{"formula": "Fe5Ni2", "sg": "R-3m", "xc": "r2SCAN meta-GGA", "bulk modulus B [GPa]": 181}
{"formula": "NdFe6Ga6", "sg": "Immm", "xc": "r2SCAN meta-GGA", "bulk modulus B [GPa]": 111}
{"formula": "Ti3Co5", "sg": "Im-3m", "xc": "r2SCAN meta-GGA", "bulk modulus B [GPa]": 164}
{"formula": "LuPdZn", "sg": "P-62m", "xc": "r2SCAN meta-GGA", "bulk modulus B [GPa]": 105}